Calculated properties

When Al4AsSbBi2 (P2/m, monoclinic) is calculated with PET-MAD-S 1.6 (machine-learned potential), the formation energy per atom is 0.07 eV atom⁻¹.
We ran r²SCAN+D3(BJ)-ATM on Na2YLiI5Br (P1) and found that its formation energy per atom is -1.80 eV atom⁻¹.
When RuTiCN (P-3m1, trigonal) is calculated with revTPSS (remark: doubtful: it includes the strain energy of another functional's geometry), the formation energy per atom is -0.23 eV atom⁻¹.
We ran DFT-r2SCAN on BaMg2ZnGa (I4mm) and found that its formation energy per atom is -0.27 eV atom⁻¹.
When GaInCu2Te4 (I-42m, tetragonal) is calculated with N12, the formation energy per atom is -0.24 eV atom⁻¹.
We ran DFT-HSE06 on HgIrCu2 (P4/mmm, tetragonal) and found that its formation energy per atom is 0.17 eV atom⁻¹.
When Sn2Pb4S3Se3 (C2/m, monoclinic) is calculated with DFT-PBEsol, the formation energy per atom is -0.51 eV atom⁻¹.
We ran DFT (LDA) on Tl2PdCl6 (Fm-3m, cubic) (remark: doubtful: it includes the strain energy of another functional's geometry) and found that its formation energy per atom is -0.87 eV atom⁻¹.
When CaHfF6 (Fm-3m) is calculated with TM, the formation energy per atom is -3.91 eV atom⁻¹.
We ran rVV10 on Al2In2SeTe3 (P3m1, trigonal) and found that its formation energy per atom is -0.37 eV atom⁻¹.
When PbRhMnTi (F-43m, cubic) is calculated with MACE-MPA-0 (machine-learned potential), the formation energy per atom is -0.12 eV atom⁻¹.
When Si2Te3 (P-31m, trigonal) is calculated with DFT-HSE06 (remark: doubtful: it includes the strain energy of another functional's geometry), the formation energy per atom is 0.00 eV atom⁻¹. Experiment gives Si2Te3 (P-31c) a formation enthalpy of -18.3 kcal/mol (mass spectrometry of vapour).
When cubic BAs is calculated with DFT-HSE06 (remark: doubtful: it includes the strain energy of another functional's geometry), the formation energy per atom is -0.12 eV atom⁻¹.
We ran optB86b-vdW on Na2Cd2SSe2 (C2/m) (remark: doubtful: it includes the strain energy of another functional's geometry) and found that its formation energy per atom is -0.81 eV atom⁻¹.
We ran PET-OMat-S (machine-learned potential) on MnRuPdAl (F-43m) (remark: not the ground state) and found that its formation energy per atom is -0.45 eV atom⁻¹.
When In4Al2As3Bi3 (P3m1) is calculated with DFT-r2SCAN, the formation energy per atom is -0.15 eV atom⁻¹.
When Ga2BaTe4 (P4/nbm, tetragonal) is calculated with PET-OMAD-S (machine-learned potential), the formation energy per atom is -0.76 eV atom⁻¹.
We ran DFT-r2SCAN on Ti4BN3 (Pm-3m, cubic) and found that its formation energy per atom is -1.64 eV atom⁻¹.
When tetragonal Cu3AsS4 is calculated with BEEF-vdW (remark: doubtful: it includes the strain energy of another functional's geometry), the formation energy per atom is -0.23 eV atom⁻¹. When Cu3AsS4 (phase not stated) is measured, the formation enthalpy is -172.2 kJ/mol (298 K, EMF).
When Mo3TiB4 (Pmm2, orthorhombic) is calculated with optB86b-vdW, the formation energy per atom is -0.67 eV atom⁻¹.
We ran r²SCAN+D3(BJ) on HfGe2N4 (I-42d) and found that its formation energy per atom is -0.65 eV atom⁻¹.
When Pb3MgS2Se2 (R-3m) is calculated with MACE-MPA-0 (machine-learned potential), the formation energy per atom is -0.71 eV atom⁻¹.
We ran DFT-HSE06 on GaMo2C (R3m, rhombohedral) and found that its formation energy per atom is -0.15 eV atom⁻¹.
When WTa (Pmm2, orthorhombic) is calculated with rev-vdW-DF2 (remark: doubtful: it includes the strain energy of another functional's geometry), the formation energy per atom is 0.07 eV atom⁻¹.
We ran DFT-PBEsol on Li6OTe2 (Fm-3m, cubic) and found that its formation energy per atom is -1.26 eV atom⁻¹.
We ran MACE-MPA-0 (machine-learned potential) on BiNaOTe (P4/nmm, tetragonal) and found that its formation energy per atom is -0.86 eV atom⁻¹.
We ran DFT-PBEsol on YIr2B2 (Fddd) and found that its formation energy per atom is -0.74 eV atom⁻¹.
We ran SevenNet-0 (machine-learned potential) on ScAsO4 (Pbcn, orthorhombic) and found that its formation energy per atom is -2.19 eV atom⁻¹.
We ran DFT-PBEsol on CdS (R3m, rhombohedral) and found that its formation energy per atom is -0.65 eV atom⁻¹. Measurements on CdS (P63mc) find a formation enthalpy of -161.9 kJ/mol (single crystal, 298 K).
When IrGe2 (Pnnm, orthorhombic) is calculated with PET-OMat-S (machine-learned potential), the formation energy per atom is -0.25 eV atom⁻¹.
We ran DFT-PBEsol on Zn2KBS3Cl2 (R32, rhombohedral) and found that its formation energy per atom is -0.96 eV atom⁻¹.
When GaInZnTe4 (I-4, tetragonal) is calculated with DFT (LDA), the formation energy per atom is -0.32 eV atom⁻¹.